r2SCAN+U and HSE06 run on MoO(PO4) (Pnma) finished: max. polar LO freq. = 1189 1/cm
r2SCAN run on monoclinic Sm2SCl4 (C2/c) finished: max. polar LO freq. = 328 1/cm
r2SCAN and r2SCAN+rVV10 run on orthorhombic Cs2Zn3S4 (cesium zinc sulfide) (Ibam) finished: max. polar LO freq. = 330 1/cm
r2SCAN and r2SCAN+rVV10 run on orthorhombic SrY2Se4 (strontium yttrium selenide) (Pnma) finished: max. polar LO freq. = 258 1/cm
r2SCAN run on monoclinic Ba5SrO6 (barium strontium oxide) (C2/m) finished: max. polar LO freq. = 418 1/cm
r2SCAN run on monoclinic Ti3SnO8 (titanium tin oxide) (P2) finished: max. polar LO freq. = 827 1/cm
r2SCAN and r2SCAN+rVV10 run on tetragonal Ba4SnTe5 (barium tin telluride) (I4) finished: max. polar LO freq. = 145 1/cm
r2SCAN and r2SCAN+rVV10 run on monoclinic C4H2N5O6Rb (Pc) finished: max. polar LO freq. = 3254 1/cm